* α-Al₂O₃, Cu–Mg defect pair (Cuᵢ–Mg_{Al}), charge -1, spin 1/2, about C3 symmetry, nucleus: Cu with 2 Al at 2.12 to 2.35 Å and 6 O at 2.14 to 2.18 Å, part of the defect, 2.12 Å from the atom with the most spin: HSE (remark: this charge is never the stable one) net spin on the atom (in its Voronoi cell) 0.222 electrons, net s spin on the atom (in its PAW sphere) 0.085 electrons, net p spin on the atom (in its PAW sphere) 0.032 electrons, net d spin on the atom (in its PAW sphere) 0.028 electrons
* fully passivated Si(100)-2×1 with one OH on each dimer atom along one side of the row and one H on each along the other, band of the torsion of OH bonded to Si (one mode per cell) at the reacting site before the step O-H* + O-MoO2Cl* → (O)2MoO2* + HCl (earlier: MoO2Cl2 binds at O-H and loses Cl as HCl), lateral cell size 1.2 nm²: r2SCAN+rVV10 (remark: not checked against measurements) infrared intensity (per cell, field normal to the surface) 1.5 km/mol
* exchange reaction Ta(CH₃)₃Cl₂(g) + Ga(CH₃)₃(g) → Ta(CH₃)₄Cl(g) + Ga(CH₃)₂Cl(g): r2SCAN-D4//ωB97X-D3(BJ) (remark: not checked against measurements) reaction enthalpy at 298 K 47.5 kJ/mol
* reaction TaCp2* → Ta(cyclo[CCHCHCHCH])(Cp)* + H* on N-terminated ε-TaN(10-11): optB88-vdW//rev-vdW-DF2 (remark: the same calculation in rev-vdW-DF2 missed its lab check; the barrier may be too low, as DFT didn't follow the whole path; the barrier may be far too high, as the path may not begin at the reactant's lowest pose) activation barrier from the adsorbed reactant 0.55 eV